Calculated properties

## ruthenium tungsten oxide RuWO5 (space group Amm2), neutral oxygen vacancy (V_O) (next to 2 Ru and 1 W), 28-site supercell, all Δμ = 0 relative to the elemental phases
r2SCAN results
E_f: 3.29 eV

## Zr2CuP (space group Amm2), neutral Zr vacancy (next to 4 Cu and 3 P), 28-atom cell, from the pure elements
HSE06 results
remark: doubtful: it includes the strain energy of another functional's geometry
E_f: 3.50 eV

## calcium copper nickel arsenide Ca3Cu2Ni2As4 (space group P-3m1), neutral copper vacancy (V_Cu), 33-site supercell, all Δμ = 0 relative to the elemental phases
PBEsol results
E_f: 0.58 eV

## Cd5ZnS2Se4 (space group Cm), neutral native sulfur interstitial (S_i), 36-site supercell, all Δμ = 0 relative to the elemental phases
optB88-vdW results
remark: doubtful: it includes the strain energy of another functional's geometry
E_f: 1.06 eV

## Ga3Al3As4Sb2 (space group Pmm2), neutral native aluminum interstitial (Al_i), 24-site supercell, all Δμ = 0 relative to the elemental phases
PET-OMat-S (machine-learned potential) results
E_f: 2.14 eV

## rubidium bismuth fluoride Rb3BiF6 (space group R3), neutral rubidium vacancy (V_Rb) (site 1 of 3), 30-site supercell, all Δμ = 0 relative to the elemental phases
r2SCAN results
E_f: 4.79 eV

## LiYB4H16 (space group P-42m), neutral H vacancy (site 1 of 3), 44-atom cell, from the pure elements
r²SCAN+rVV10 results
remark: doubtful: it includes the strain energy of another functional's geometry
E_f: 1.84 eV

## gallium aluminum arsenide GaAl6As7 (space group I-4m2), neutral interstitial hydrogen atom (H_i), 28-site supercell, all Δμ = 0 relative to the elemental phases
PET-OMat-S (machine-learned potential) results
E_f: 1.52 eV

## Hf3ZrC2N2 (space group R3m), neutral C vacancy (next to 6 Hf), 32-atom cell, from the pure elements
HSE06 results
remark: doubtful: it includes the strain energy of another functional's geometry
E_f: 2.32 eV

## palladium nickel selenide PdNi3Se6 (space group R3), neutral native palladium interstitial (Pd_i), 30-site supercell, all Δμ = 0 relative to the elemental phases
LDA results
remark: doubtful: it includes the strain energy of another functional's geometry
E_f: -0.26 eV

## intermetallic Y6Zn5Al (space group Cmmm), neutral aluminum on the yttrium site (Al_Y) (next to 1 Al and 7 Zn), 36-site supercell, all Δμ = 0 relative to the elemental phases
BEEF-vdW results
remark: doubtful: it includes the strain energy of another functional's geometry
E_f: 0.64 eV

## Ca3Bi2Sb (space group P-31m), neutral Bi vacancy, 36-atom cell, from the pure elements
LDA results
remark: doubtful: it includes the strain energy of another functional's geometry
E_f: 1.04 eV

## intermetallic RuPdGaAl (space group Pmmm), neutral ruthenium on the aluminum site (Ru_Al), 32-site supercell, all Δμ = 0 relative to the elemental phases
r2SCAN results
E_f: 3.32 eV

## SrAc2S2H4 (space group I4/mmm), neutral native sulfur interstitial (S_i), 45-site supercell, all Δμ = 0 relative to the elemental phases
PBEsol results
E_f: -1.46 eV

## yttrium indium aluminum nitride Y2In3Al3N8 (space group P-4), neutral interstitial oxygen atom (O_i), 32-site supercell, all Δμ = 0 relative to the elemental phases
HSE06 results
remark: doubtful: it includes the strain energy of another functional's geometry
E_f: -0.01 eV

## intermetallic RhAl3 (space group P4_2/mnm), neutral rhodium on the aluminum site (Rh_Al) (8-fold site), 32-atom supercell, Rh-rich conditions
r2SCAN results
E_f: -1.61 eV